* BaFeO₆I (11-20) (P312), film thickness 5.2 Å: DFT-HSE06 (remark: not the ground state; doubtful: the cell isn't fully relaxed) E_vac − E_CBM 4.55 eV
* LaCrP₂O₈ (P-3), point defect Cr_P×, 36 atoms/cell: DFT-r2SCAN (remark: doubtful: the run may have ended in a false, metastable or unconverged electronic or spin state) computed widest DOS gap near the Fermi level EF 1.546 eV, computed highest occupied to lowest unoccupied eigenvalue gap 0.000 eV
* WMo₅N₃ (P3m1), point defect Vac_N× (site 3 of 3), 36 atoms/cell: DFT-r2SCAN average nearest-neighbor outward relaxation at the defect site -0.098 angstrom, greatest distance moved by any host atom 0.108 angstrom
* GaAl₂N₂As (P1): DFT-PBEsol density of states within about 0.4 eV of the Fermi energy 0.076 states/eV per atom
* La3Ga3Ge (Imm2), (010) surface, 8.8 Å film: DFT-r2SCAN vacuum work function 3.44 eV
* ordered In₀.₅Ga₀.₅N (010) (Pmc2₁), film thickness 11.6 Å: DFT-PBEsol E_vac − E_CBM 4.39 eV
* MnSbTe, neutral Sb vacancy in a sheet, 36-atom cell: HSE03 total magnetization of the cell 39.32 Bohr magnetons, largest single-site spin moment (m_max) 3.947 Bohr magnetons
* CsAc2F7 (Cmmm), (100) surface, 11.6 Å film: DFT-r2SCAN IP 7.84 eV
* MoPt₂Cu (Cmmm): DFT-PBEsol cell volume per atom 14.1 Å^3/atom
* MgBi₄O₈ (P-1), point defect F_O (next to 3 Bi), sublattice concentration 1/16: TM total magnetization of the cell 1.001 Bohr magnetons, largest single-site spin moment (m_max) 0.157 Bohr magnetons
* CaPtSn (P31m), neutral Pt vacancy (next to 6 Ca and 3 Sn), 27-atom cell, from the pure elements: PET-OMat-S (machine-learned potential) E_f 1.67 eV
* Na4UO5 (I4/m), (001) surface, 4.6 Å film: r²SCAN+rVV10 computed direct band gap 2.469 eV
* stannite Cu₂HgSnTe₄, point defect Cd_Cu, sublattice concentration 1/8: DFT-HSE06 ΔE_sub 0.11 eV
* rock-salt YN (Fm-3m): mBJ computed widest DOS gap near the Fermi level EF 1.124 eV, computed highest occupied to lowest unoccupied eigenvalue gap 1.124 eV; vs measured: band gap = 1.5 eV
* TaSnPtS6 (Cm): HSEsol computed VBM–CBM gap 0.00 eV
* LaTaN₂O (P2₁/m), point defect C_N (4-fold site), sublattice concentration 1/12: DFT-PBEsol total magnetization of the cell 1 Bohr magnetons, largest single-site spin moment (m_max) 0.399 Bohr magnetons
* W₃Al₈ (100) (C2/m), film thickness 13.4 Å: DFT-PBEsol density of states within about 0.2 eV of the Fermi energy 0.487 states/eV per atom
* Ti₄ZnGa₁₁ (P4mm): r²SCAN+SOC density of states within about 0.4 eV of the Fermi energy 0.287 states/eV per atom
* KH₄MnO₂Cl₃ (P-1), point defect Oᵢ×, 44 atoms/cell: DFT-PBEsol total magnetization of the cell 20 Bohr magnetons, largest single-site spin moment (m_max) 4.283 Bohr magnetons
* Sr₂TlInI₆ (R3): DFT-PBEsol computed widest DOS gap near the Fermi level EF 2.991 eV, computed highest occupied to lowest unoccupied eigenvalue gap 2.991 eV
* Rb5CoTeO2 (P4/mmm), Cs substituting for Rb (10-fold site), 1 in 20: DFT-HSE06 computed highest occupied to lowest unoccupied eigenvalue gap 1.855 eV, total magnetization of the cell 8 Bohr magnetons, largest single-site spin moment (m_max) 1.941 Bohr magnetons
* Sc3GaCN (P-3m1), Hf substituting for Sc (next to 3 C), 1 in 18: DFT-PBEsol ΔE_sub -1.10 eV
* La₂W₂O₉ (P-1), point defect Ti_W (5-fold site), sublattice concentration 1/4: r²SCAN+D3(BJ) computed widest DOS gap near the Fermi level EF 3.741 eV, computed highest occupied to lowest unoccupied eigenvalue gap 3.741 eV
* Li4TeO5 (P-1), N substituting for O (site 5 of 5), 1 in 20: DFT-PBEsol total magnetization of the cell 1 Bohr magnetons, largest single-site spin moment (m_max) 0.627 Bohr magnetons